Calculations on nitrogen at the Σ7 (111) twist boundary in face-centered cubic copper (lowest-energy site, one solute atom per 1.16 nm²) with r2SCAN meta-GGA yield a distance between the nitrogen solute and its closest copper neighbor of 1.94 Å, a q$_{Bader}$ of the N solute of -1.21 e and a nitrogen solute atomic volume from Voronoi analysis of 7.7 Å³.